Calculated properties

Crystal	System	Functional	Remark	Result
reaction Ti(CH3CH(CH3)O)4* → Ti(CH3CH(CH3)O)3* + CH3CH(CH3)O* on Si/Ti-terminated Ti5Si3(0001)	-	optB88-vdW//rev-vdW-DF2	the same calculation in rev-vdW-DF2 missed its lab check; the program warned about an electronic state	transition-state energy relative to the adsorbed reactant 0.37 eV; ETS relative to the gas-phase reactant -3.58 eV
near-interfacial H_i defect in an a-HfO2/a-Al2O3 stack	depth 1.0 Å from interface 1 into amorphous Al2O3, bonded to 1 O (charge +1), to 1 Al + 1 Hf (charge -1), EF at VBM(a-HfO2), relative to gas-phase H2 molecules	r2SCAN meta-GGA	one site in one model; not checked against measurements	formation energy (q = +1) -2.26 eV; formation energy (q = -1) 3.52 eV
substitutional Nb atom in the top layer of Cu(110)	-	rev-vdW-DF2	-	Nb z-coordinate relative to the top atoms of the clean slab (positive towards vacuum) 0.18 Å; off-centre displacement of the niobium atom 0.18 Å; distance between Nb and the closest Cu atom 2.59 Å; Bader charge of the niobium atom 0.81 e; maximum relaxation distance of any host atom 0.05 Å
otherwise H-covered diamond(001)-2×1	reaction NH2* → NH* + H* (decomposition of an adsorbed fragment; the group's H moves to a surface C atom that is bonded to its site) at the two atoms of one dimer (C-NH2 and bare C), 1.01 nm² cell	ωB97M-V//r2SCAN+rVV10 with a CCSD(T) cluster correction	r2SCAN+rVV10 missed its lab check on barriers	activation energy from the start of the reaction path 1.65 eV; reverse reaction barrier 1.92 eV
NaCl-type MgO supercell (16 f.u.) with 2 B substituting for Mg and 2 N substituting for O	lowest arrangement found, stress-free, space group Cc	r2SCAN+rVV10	not checked against measurements; the rock-salt cell is probably only metastable	calculated bandgap energy 4.7 eV
TiN(111), with a full layer of F in the places of the next N	recoil ejection of N from the surface, T = 0 K, cell area A = 0.93 nm², outward recoil ⊥ surface, N bound to 6 substrate Ti atoms, height −2.45 Å relative to the topmost atom	r2SCAN+rVV10 on r2SCAN geometries	not checked against measurements	neutral N removal energy at frozen geometry 8.55 eV
clean SrO-terminated (001) surface of tetragonal SrTiO3	etch step CCl4(g) → CCl3 (on 1 Sr) + Cl (on 2 Sr), where the CCl3 is held only through its Cl, with no bond from its C to the surface (CCl4 breaking its C-Cl bond), 1.21 nm² surface cell	HSE06-D3(BJ)//r2SCAN+rVV10	not checked against measurements	pre-reaction adsorption energy, negative for a bound state -0.82 eV; ΔE of the same dissociation (separated reactants → most stable product found, not necessarily bonded as written) -0.21 eV
one Se atom on free-standing monolayer h-BN with a 21.8° tilt boundary of pentagons and heptagons, with B-B bonds	the relaxed defect's two sides differ, and one is called the upper	r2SCAN+rVV10	barely checked against measurements	adsorption energy E_ads at the most favourable site (referenced to the free atom, positive means bound) 2.52 eV; energy relative to an adatom on the pristine sheet, at its deepest site -2.07 eV